methylated amorphous SiO2 with 2.8 Si-CH3/nm² and 1.4 OH/nm² (model of SiOCH), reaction O-H* + Ru(EtCp)2 → O-Ru(EtCp)* + EtCpH (Ru(EtCp)2 = bis(ethylcyclopentadienyl)ruthenium) at a full inhibitor layer of methanesulfonic acid (bound by MeSO3H + OH* → CH3SO3* + H2O; 0.7 per nm²), 1.45 nm² cell, gas at 10 Pa
functional: transition-state theory on r²SCAN+rVV10
remark: not checked against measurements; one patch of a glass that a learned potential made; the slab may have a lower form; with estimated vibrations
log10 of the rate constant of desorption of the gaseous product in s⁻¹ (250 °C): 6.8
log10 of the reaction probability per collision (250 °C): -22.6